Computed values

ZnAu2Br4 (space group I-42m) by r2SCAN+rVV10 → atomic volume 28.1 Å³/atom
Be3Mo2B2 (space group C2/m) by r2SCAN → closest B–B contact distance 1.79 Å, NN Be–B separation 2.01 Å, NN Mo–B separation 2.32 Å